Computed values

[r2SCAN+rVV10] Mg2NF (I41/amd): enthalpy of formation = -2.1 eV/atom
[HSE06] CuSCN (P63mc): enthalpy of formation = 0.1 eV/atom
[r2SCAN] Y3InO6 (Cmc21): enthalpy of formation = -3.3 eV/atom
[r2SCANh] Ba(N3)Cl (P21/m): enthalpy of formation = -1.1 eV/atom